formula  space group  system  theory  remark  step interaction parameter A (E<sub>int</sub>/L = A/w² for step length L and terrace width w) [meV Å]
cubic RuAl (ruthenium aluminide)  Pm-3m, #221  step edge parallel to [001] between (110) terraces, non-reconstructed, one atomic layer in height  r²SCAN+rVV10 on rescaled PBEsol geometries  not checked against measurements; fitted to a few narrow terraces  725
cubic NiAl (nickel monoaluminide)  Pm-3m, #221  step edge parallel to [001] between (110) terraces, non-reconstructed, one atomic layer in height  RPBE on rescaled PBEsol geometries  not checked against measurements; fitted to a few narrow terraces  520
cubic Ta (tantalum)  Im-3m, #229  step edge parallel to [001] between (110) terraces, non-reconstructed, one atomic layer in height  RPBE on rescaled PBEsol geometries  not checked against measurements; not resolved from the numerical error  252
cubic Al (aluminum)  Fm-3m, #225  close-packed A-step edge (square microfacet) on the (111) face, non-reconstructed, one atomic layer in height  r²SCAN+rVV10 on rescaled PBEsol geometries  not checked against measurements; not converged with the slab's thickness or the k-mesh; not resolved from the numerical error  215
Ir  Fm-3m  open step along [11-2] on the (111) surface, unreconstructed, one layer high  RPBE on rescaled PBEsol geometries  not checked against measurements; not resolved from the numerical error  499
cubic W (tungsten)  Im-3m, #229  step edge parallel to [1-10] between (110) terraces, non-reconstructed, one atomic layer in height  RPBE on rescaled PBEsol geometries  not checked against measurements; not resolved from the numerical error  -112
cubic Cu (copper)  Fm-3m, #225  close-packed A-step edge (square microfacet) on the (111) face, non-reconstructed, one atomic layer in height  RPBE on rescaled PBEsol geometries  not checked against measurements; not resolved from the numerical error  26